Calculated properties

N<sub>3</sub>ScZr<sub>2</sub>, thin film exposing the (10-10) face, ~11 Å thick ({211} of the parent cubic lattice), outermost N replaced by O
functional: DFT-PBEsol
workfunction: 3.69 eV

(1 0 0) BiCuMnSe<sub>3</sub> surface in #11, film thickness 15.1 Å
functional: r2SCAN+rVV10
remark: not the ground state; doubtful: it includes the strain energy of another functional's geometry
surface energy γ: 0.35 J m⁻²